Computed values

HSE gives BiIn4 in P-3m1, #164 (uniaxial [1-100] strain of -0.8%) a cell volume per atom of 27.9 Å³/atom.